DFT results

bare (110) face of RuAl, surface Al atom (bonded to 6 Ru and 4 Al, and to I of the adsorbate; level with the adsorbate-free surface's top heavy atom) beside reacted SiH2I2 (split into SiH (on Ru), H (on Ru), I (on Ru) and I (on Al and Ru)), coverage 1.00 × 10¹⁴ cm⁻² by r2SCAN ΔSCF on r2SCAN+rVV10 geometries (remark: its lab check passed, but had no case like this; its calibration, in a metal, may not carry over; other products may be lower) => core-level Al 2p3/2 binding energy (from the Fermi level, calibrated to one measured line) 72.36 eV
F-covered AlN(0001) (3 F per 4 topmost Al), surface Al atom (bonded to F and 3 N; 1.7 Å below the adsorbate-free surface's top heavy atom; one of 4 alike) beside reacted SiCl4 (split into Cl3Si (on F) and Cl (on Al)), coverage 1.00 × 10¹⁴ cm⁻² by HSE06 ΔSCF on r2SCAN+rVV10 geometries (remark: its lab check passed, but had no case like this; the slab has an unscreened polarization field; the slab's own field lowers the top's lines by roughly 0.55 eV against the substrate's; its calibration, in a metal, may not carry over; other products may be lower) => core-level Al 2p3/2 binding energy (from the vacuum level of the adsorbate-free surface, calibrated to one measured line) 79.73 eV